1. BN (space group F-43m), interstitial P, charge +1: GGA-PBEsol distance from P to N (the 2 nearest N) 1.68 Å, stretching force constant between P and N (the 2 nearest N) 18.5 eV/Å², distance from P to N (the 3rd nearest N) 1.75 Å, stretching force constant between P and N (the 3rd nearest N) 11.8 eV/Å², distance from P to N (the 4th nearest N) 1.87 Å, stretching force constant between P and N (the 4th nearest N) 2.1 eV/Å²